Crystal	Symmetry	Functional	Energy of mixing ΔE_mix (reference states: ZrIrAs and HfIrAs, both in space group F-43m) [meV per atom]
HfZr3Ir4As4	P-43m, No. 215	r2SCAN0	-0.543